With r2SCAN molecular dynamics, we obtain for one impact of a neutral 25 eV O atom on clean (0001) surface of ruthenium (incidence: normal, aim offset: 0.1 Å from the highest Ru, impact parameters: 0.10 Å (Ru, top) and 1.48 Å (Ru, 2.0 Å below top), slab: 0 K, depth origin: highest host atom (negative = above)) (remark: the pseudopotentials make the closest collision's repulsion too high; one trajectory, not a mean) a depth coordinate of the projectile at time 22.3 fs of -2.25 Å.
Calculations on Ti migration by the vacancy mechanism in IrO2 in P42/mnm (on Ir's site, paired with a vacancy of Ir) with DFT-r2SCAN (remark: this method missed its lab check; a lower path may be missing) yield an activation energy for diffusion with a frozen-in vacancy concentration of 4.73 eV.
With DFT-r2SCAN, we obtain for CoAl in Pm-3m (uniaxial tension along [111] superimposed on a constant hydrostatic pressure of 4 GPa, other stress components relaxed, stress and strain relative to the hydrostatic state) (remark: run without spin, though a magnetic state lies lower at the highest stress) a strain perpendicular to both the pulling direction and [1-10] at 1% axial extension of -0.2 %, a strain perpendicular to both the pulling direction and [1-10] at 2.5% axial extension of -0.5 %, a strain perpendicular to both the pulling direction and [1-10] at 5% axial extension of -0.9 %, a strain perpendicular to both the pulling direction and [1-10] at 7.5% axial extension of -1.4 %, a strain perpendicular to both the pulling direction and [1-10] at 10% axial extension of -1.8 % and a strain perpendicular to both the pulling direction and [1-10] at 12.5% axial extension of -2.3 %.
With PBE0-D3(BJ)/SMD//B3LYP-D4 with 12 explicit outer waters, we obtain for the aqueous equilibrium [Rh(H2O)6]³⁺ + SO4²⁻ ⇌ [Rh(SO4)(H2O)5]⁺ + H2O (ligand, in any protonation state: sulfate) (remark: the same calculation in ωB97M-V/SMD missed its lab check; the method's mean absolute error on like measurements is 3.3 log units) a base-10 logarithm of the binding constant K at 25 °C of 8.5.
With PBEsol on rescaled r2SCAN geometries, we obtain for a self-supporting film (orientation (110), thickness 1.13 nm) of CoSi2 in Fm-3m (6-atomic-layer slab, ordered H adsorption on the top side at a coverage of 5 × 10¹⁴ atoms/cm², conduction along [001] at 300 K) (remark: not checked against measurements) a width-normalised Sharvin conductance G_Sh/W of 5.71 G₀/nm, a Sharvin conductance per unit area of 0.392 ×10¹⁵ S/m², a ballistic conductance per unit area normalised by its bulk value of 0.487, a conductivity relative to bulk at the same constant relaxation time of 0.201 and a G_bal/G_bal,clean along the same crystal direction of 1.03.
With HSE06 ΔSCF on r2SCAN+rVV10 geometries, we obtain for a Ta atom (bonded to 5 F, and to O of the surface) of intact adsorbed TaF5 on Si(100)-(2×1), with one OH and one H on each dimer, and every OH on the same side of the row (coverage 0.85 per nm²) (remark: not checked against measurements; the surface is metastable, as it has a lower form; less sure, as electrons probably drifted into a level that the hole pulls down; less sure for a transition metal in a compound) a Ta 4f7/2 XPS peak shift in binding energy, referenced to Ta with 5 bonded F neighbours in TaF5 vapour of -3.62 eV.
Calculations on H loss from cyclo[CH2CH2CHCHCH2CHCHCH]* to the surface, giving cyclo[CH2CHCHCH2CHCHCHCH]* + H*, on Rh(100) with optB88-vdW//rev-vdW-DF2 (remark: the same calculation in rev-vdW-DF2 missed its lab check) yield a forward activation barrier from the adsorbed reactant of 0.33 eV.
Calculations on one Pt adatom at the A step of Zn(0001), the step with a square microfacet with transition-state theory on PBEsol (remark: the same calculation in r2SCAN+rVV10 missed its lab check on barriers; the adatom is metastable, as it's lower once it enters or rearranges the surface; probably depends on the cell's size; the prefactor is assumed, and may be tenfold off; only a scale, as the barrier is under 3 kT) yield a k_edge per path for hopping along the step foot (T = 400 °C) of 1e+12 s⁻¹.
Calculations on scission of surface-bound Al(CH3)2 into surface-bound Al(CH3) and CH3 on Pt(111) with harmonic transition-state theory on optB88-vdW//rev-vdW-DF2 (remark: the same calculation in rev-vdW-DF2 missed its lab check on barriers; no saddle, as the path falls straight to the products; a reactant or product has no intact minimum) yield a log10 k_b (s⁻¹ per site, unit coverages) at 300 °C of 8.1.
Calculations on an O atom (bonded to 1 In, 1 Ga and 2 Zn; 3.02 Å from the defect) at interstitial H (charge +1; as a hydroxyl; nearest metals In at 2.6 Å, Zn at 2.7 Å, In at 2.8 Å, Zn at 2.9 Å and In at 3.0 Å) in amorphous InGaZnO_x (In/Ga/Zn molar ratio 1/2/1) with DFT-r2SCAN (remark: such values missed their lab check; a learned potential made the glass) yield a ¹⁷O quadrupolar coupling constant C_Q of 3.47 MHz and an EFG tensor asymmetry of 0.27.
Calculations on the reaction AlI4* → AlI3* + I* on Al-terminated Al3Ti(110) with harmonic transition-state theory on r2SCAN+rVV10//rev-vdW-DF2 (remark: the same calculation in rev-vdW-DF2 missed its lab check on barriers; a pose with a barely broken bond is lower) yield a lg(k_fwd/s⁻¹) at 200 °C of 6.5, a lg(k_fwd/s⁻¹) at 300 °C of 7.5 and a lg(k_fwd/s⁻¹) at 400 °C of 8.3.
Calculations on an In atom (neighbours O at 2.01, 2.12, 2.16 and 2.23 Å; H at 1.84 Å; nearest metal In at 3.29 Å; 1.84 Å from the defect) at an O vacancy holding two H (charge 0; as two H on metals; the missing O was bonded to 4 In; nearest metals In at 2.2 Å, In at 2.2 Å, In at 2.2 Å, In at 2.4 Å and In at 3.7 Å) in amorphous indium-gallium oxide (3:1 In:Ga) with HSE06 ΔSCF on r2SCAN geometries (remark: not checked against measurements; a learned potential made the glass) yield an E_B(In 3d) − ⟨E_B(In 3d, defect-free film)⟩ of 0.10 eV.